First-principles data

## cubic Co$_3$Ge$_7$ (Im$\bar{3}$m)
DFT (r2SCAN) results
reflectance (λ = 450 nm): 55 %
reflectance (λ = 550 nm): 60 %
reflectance (λ = 633 nm): 57 %
reflectance (λ = 650 nm): 56 %

## cubic Co$_3$Al$_3$Si$_4$ (Im$\bar{3}$m)
DFT (r2SCAN) results
reflectance (λ = 450 nm): 41 %
reflectance (λ = 550 nm): 45 %
reflectance (λ = 633 nm): 49 %
reflectance (λ = 650 nm): 49 %

## TaFe9Al2 (P4/mmm)
DFT (r2SCAN) results
reflectance (λ = 450 nm): 56 %
reflectance (λ = 550 nm): 60 %
reflectance (λ = 633 nm): 62 %
reflectance (λ = 650 nm): 62 %

## tetragonal TiNi$_6$Pd (P4/mmm)
DFT (r2SCAN) results
reflectance (λ = 450 nm): 65 %
reflectance (λ = 550 nm): 66 %
reflectance (λ = 633 nm): 68 %
reflectance (λ = 650 nm): 68 %

## V12Co3Ni (Pmmm)
DFT (r2SCAN) results
reflectance (λ = 450 nm): 63 %
reflectance (λ = 550 nm): 72 %
reflectance (λ = 633 nm): 70 %
reflectance (λ = 650 nm): 71 %

## Ba3Ag4Au2 (C2/m)
DFT (r2SCAN) results
reflectance (λ = 450 nm): 49 %
reflectance (λ = 550 nm): 54 %
reflectance (λ = 633 nm): 56 %
reflectance (λ = 650 nm): 56 %

## tetragonal Lu$_2$MgGe$_2$ (P4/mbm)
DFT (r2SCAN) results
reflectance (λ = 450 nm): 49 %
reflectance (λ = 550 nm): 50 %
reflectance (λ = 633 nm): 48 %
reflectance (λ = 650 nm): 48 %

## tetragonal TiIr$_3$Ga$_2$ (P4/mmm)
DFT (r2SCAN) results
reflectance (λ = 450 nm): 46 %
reflectance (λ = 550 nm): 50 %
reflectance (λ = 633 nm): 51 %
reflectance (λ = 650 nm): 52 %

## tetragonal YbZnGaAl$_2$ (I4mm)
DFT (r2SCAN) results
reflectance (λ = 450 nm): 59 %
reflectance (λ = 550 nm): 55 %
reflectance (λ = 633 nm): 51 %
reflectance (λ = 650 nm): 50 %

## Ca2Ag9In (R-3m)
DFT (r2SCAN) results
reflectance (λ = 450 nm): 68 %
reflectance (λ = 550 nm): 77 %
reflectance (λ = 633 nm): 80 %
reflectance (λ = 650 nm): 81 %

## trigonal LaYAu$_2$Si$_2$ (P$\bar{3}$m1)
DFT (r2SCAN) results
reflectance (λ = 450 nm): 36 %
reflectance (λ = 550 nm): 41 %
reflectance (λ = 633 nm): 53 %
reflectance (λ = 650 nm): 54 %

## monoclinic La$_6$MgCo$_2$ (C2/m)
DFT (r2SCAN) results
reflectance (λ = 450 nm): 58 %
reflectance (λ = 550 nm): 61 %
reflectance (λ = 633 nm): 60 %
reflectance (λ = 650 nm): 59 %